compound  space group  theory  remark  magnetic moment [μB per atom]
Y5Fe2Te2  Cmcm  r2SCAN+rVV10  -  0.00
Na4IrO4  I4/m  r²SCAN  -  0.00
Cr7IrN16  Amm2  r²SCAN  -  0.05
Ni4Ta2O9  Pbcn  r²SCAN  -  0.00
Lu2Mo4O15  P21/c  r²SCAN  -  0.00
Ta2Ru3  I4/mmm  r²SCAN  the magnetic order is undecided  0.10
La4Al6O15  C2/c  HSE  -  0.00
AuBi2  P-3m1  r2SCAN+D4  -  0.00
Y2MgGa2  P4/mbm  r²SCAN  -  0.00
TbNbRu2  P4/mmm  r²SCAN  4f moments left out  0.00
Y2SiP  Cmcm  r²SCAN  -  0.00
MgPt15Si24  P3m1  r²SCAN  -  0.00
ordered Sc0.5Al0.5N  Pna21  HSE  -  0.00
CrB-type ThCo  -  r²SCAN  -  0.00
CoIn4  P4/mmm  r²SCAN  -  0.00
Li23CuNb8O32  Cm  HSE  -  0.00
MnSn4  I4/mmm  r²SCAN  -  0.70
HoAg16In15Se16S16  C2  HSEsol  4f moments left out  0.00
Lu24Cu23TiO72  P-1  r2SCAN+U  the magnetic order is undecided  0.01
Mg32Rh31Si32P  Cm  r²SCAN  -  0.00
Zr8WMo15O64  Cm  rev-vdW-DF2  -  0.00
CsYbS2  P63/mmc  r2SCAN+rVV10  -  0.00
Pt8Sn  I4/mmm  r²SCAN  -  0.00
1T-TiSeS  P3m1  optB86b-vdW  -  0.00